Computed values

Crystal & System & Theory & Remark & Activation barrier (from the adsorbed state) [eV] & Transition-state energy (relative to the separated reactants) [eV] \\
\hline
TiN(111), with a full layer of F in the places of the next N & reaction F* + Hf(NMe2)4 → NMe2* + HfF(NMe2)3 (Hf(NMe2)4 = tetrakis(dimethylamido)hafnium), 0.93 nm² cell & r²SCAN+rVV10 & this method missed its lab check on barriers; crowded by its periodic images; the saddle may be that of another motion & 1.51 & 0.80 \\